First-principles data

Within r²SCAN+rVV10, FeHfF₆ (space group No. 166) is found to have an E_form of -3.38 eV per atom.

GaAl₄P₂As₃ (space group No. 119) was studied in PET-MAD-S 1.6 (machine-learned potential), where its E_form equals -0.61 eV per atom.